Calculated properties

Task: estimate the hybrid DFT (HSE06) result for an Al–vacancy defect pair (Al_C–Va_C) in carbon [No. 227] (charge -2, spin 1/2, about C2h symmetry, nucleus: C with 3 C at 1.51 to 1.53 Å and 1 Al at 2.00 Å, 2.72 Å from the atom with the most spin, mean of 2 alike).
Answer: ¹³C isotropic hyperfine parameter a_iso -5.20 MHz, dipolar part of the ¹³C hyperfine interaction, (A∥ − A_iso)/2 -0.10 MHz, Voronoi spin population of the atom -0.001 electrons, s-orbital spin population in the atom's PAW sphere -0.001 electrons and p-orbital spin population in the atom's PAW sphere -0.001 electrons